Simulation summary

With r²SCAN, we obtain for MoCrBaTe4 in P-1 a density of 6.03 g/cm³, an energy above competing phases of 89 meV/atom, a cohesive energy of 3.68 eV/atom and a states at Fermi level of 0.22 per eV per atom.
With HSE, we obtain for Fe4MgSrO8 in P2_1 a net moment of 0.00 μB/atom.
With HSE, we obtain for Th6P5 in C2/m (no spin) a volume of 26.6 Å³/atom.
With r²SCAN, we obtain for the (10-1) surface of VAsO5 in P1 (remark: perhaps lowered by a distortion) a surface energy of 0.34 J/m2.
With r2SCAN+rVV10, we obtain for Bi3Cr2 in P-3m1 a largest atomic moment of 3.08 μB, a magnetisation of 0.00 T and a size of the spin polarisation at Fermi level of 0.00 %.
Calculations on NbSnO3F in P2_1/c (gap: HSE06, wavelength: 589, thickness: 500) with r2SCAN with independent particles and HSE06's gap, at 589 nm yield a refractive index at 589 nm, if that lies below the direct gap of 2.33 and a birefringence at 589 nm, if that lies below the direct gap of 0.176.
With r2SCAN+U, we obtain for Ti2NbO5 in Pca21 (remark: the magnetic order is undecided) a largest atomic moment of 0.64 μB, a magnetisation of 0.13 T and a lead of parallel spins over the best other order of 0.4 meV per magnetic atom.
With r²SCAN, we obtain for In3WO6 in P2/m an energy of formation of -1.84 eV/atom.